Simulation summary

We ran r²SCAN on Ni3Co2Cu (P-3m1, no. 164) and found that its total magnetic moment per atom is 0.99 μ_B/atom.
We ran r2SCAN+rVV10 on PdNi8 (I4/mmm, no. 139) and found that its total magnetic moment per atom is 0.71 μ_B/atom.
When Cs2KMoBr3F3 (Fmm2, no. 42) is calculated with HSE06, the total magnetic moment per atom is 0.30 μ_B/atom.
When V2Cu5Pd (C222, no. 21) is calculated with r²SCAN (remark: not the ground state), the total magnetic moment per atom is 0.55 μ_B/atom.
We ran LDA on LiRuCl6 (P-1, no. 2) and found that its total magnetic moment per atom is 0.00 μ_B/atom.
When VZrS3Se (Cm, no. 8) is calculated with r2SCAN+D3(BJ)-ATM, the total magnetic moment per atom is 0.17 μ_B/atom.
When NiSnF6 (R-3, no. 148) (-2% uniaxial strain along [0001]) is calculated with vdW-DF-C09 (remark: doubtful: it relaxed to a cell whose proportions differ from the given one's by over 8%), the total magnetic moment per atom is 0.25 μ_B/atom.
We ran PBEsol on NbFe4Au (F-43m) (on the lattice of ZrFe4Au) and found that its total magnetic moment per atom is 1.08 μ_B/atom.
When BaIrSiO6 (P312, no. 149) (-1% uniaxial strain along [11-20]) is calculated with HSE06, the total magnetic moment per atom is 0.33 μ_B/atom.
When CoTiNi2N (P4/mmm, no. 123) is calculated with r²SCAN (remark: doubtful), the total magnetic moment per atom is 0.12 μ_B/atom.
When Cs2NaFeCl6 double perovskite (Fm-3m) (+1.5% shear strain between [001] and [110]) is calculated with LDA, the total magnetic moment per atom is 0.50 μ_B/atom.
We ran PBEsol on FeTaO4 (I-4m2, no. 119) and found that its total magnetic moment per atom is 0.00 μ_B/atom.
We ran HISS on YMoGe (P4/nmm, no. 129) and found that its total magnetic moment per atom is 0.17 μ_B/atom.
We ran HSE12s on MnWF6 (R-3, no. 148) and found that its total magnetic moment per atom is 0.38 μ_B/atom.
When CaRuO4 (I4_1/a, no. 88) is calculated with mTASK, the total magnetic moment per atom is 0.00 μ_B/atom.
When Ni3IrCo4 (C222, no. 21) is calculated with r2SCAN+rVV10, the total magnetic moment per atom is 1.30 μ_B/atom.
We ran r²SCAN on Cu2MoBr6 (R-3, no. 148) (+2.4% biaxial strain in the (0001) plane, other dimensions held) and found that its total magnetic moment per atom is 0.22 μ_B/atom.
We ran HSE06 on Sr2Cr3As2O2 (I-4m2, no. 119) (-2% biaxial strain in the (001) plane) and found that its total magnetic moment per atom is 0.39 μ_B/atom.
When Ru2NiPtO8 (Immm) is calculated with r²SCAN, the total magnetic moment per atom is 0.13 μ_B/atom.
When Cs3CuF6 (P-1) (at 2 GPa) is calculated with PBEsol, the total magnetic moment per atom is 0.20 μ_B/atom.
We ran optB88-vdW+U+SOC on MnO (Cmc2_1, no. 36) and found that its total magnetic moment per atom is 0.00 μ_B/atom.
When Mg3Mn3Se4Te2 (P3m1) (on the lattice of Mg3Zn3Se4Te2) is calculated with HSE12, the total magnetic moment per atom is 1.25 μ_B/atom.
We ran AM05 on VRh2Sn (I4/mmm, no. 139) and found that its total magnetic moment per atom is 0.33 μ_B/atom.
We ran AM05 on Re2FeAl (Pmmm) and found that its total magnetic moment per atom is 0.21 μ_B/atom.